With RPBE, we obtain for a neutral Bi vacancy in In2Bi (space group P63/mmc) (36-atom cell) a D(E) averaged from about 0.4 eV below to about 0.4 eV above EF of 0.467 states/eV per atom. With GFN1-xTB (tight binding), we obtain for a neutral S vacancy (next to 3 Zr) in ZrMoS4 (space group P-6m2) (24-atom cell) (remark: doubtful: it relaxed to a cell whose proportions differ from the given one's by over 8%) a D(E) averaged from about 0.4 eV below to about 0.4 eV above EF of 0.432 states/eV per atom. With PBE, we obtain for neutral H_i in rutile iridium dioxide (+0.75% biaxial strain in the (001) plane, 24-atom supercell) a D(E) averaged from about 0.4 eV below to about 0.4 eV above EF of 0.444 states/eV per atom. Calculations on Li2CaAg3 (space group P-3m1, #164) with LDA yield a D(E) averaged from about 0.4 eV below to about 0.4 eV above EF of 0.375 states/eV per atom and a Γ-point frequency of the computational cell's topmost phonon branch of 392.1 cm⁻¹. Calculations on GeSi3C3Sn (space group P3m1, #156) with TPSS yield a D(E) averaged from about 0.4 eV below to about 0.4 eV above EF of 0.127 states/eV per atom. Calculations on TaNbC2 (space group C2/m, #12) with RPBE yield a D(E) averaged from about 0.4 eV below to about 0.4 eV above EF of 0.325 states/eV per atom. Calculations on IrPtSi2 (space group Pmn21) with MS2 yield a D(E) averaged from about 0.4 eV below to about 0.4 eV above EF of 0.142 states/eV per atom. With rSCAN, we obtain for neutral B_i in LiBC5 (space group Amm2, #38) (supercell size: 28 atoms) a D(E) averaged from about 0.4 eV below to about 0.4 eV above EF of 0.081 states/eV per atom.